With r2SCAN+rVV10, we obtain for a surface Pt atom (bonded to 9 Pt, and to W of the adsorbate; 0.3 Å above the adsorbate-free surface's top heavy atom) beside the adsorbed product of the step WF6 → WF5* + F* on bare Pt(111) slab (surface concentration Γ = 0.94 nm⁻²) (remark: the program warned about the relaxation's electronic state; the product may have lower forms) a minimum Pt–Pt bond length of 2.79 angstrom, a Pt-Pt bond length (max) of 2.97 angstrom and a r(Pt_surf–W_ads) of 2.46 angstrom.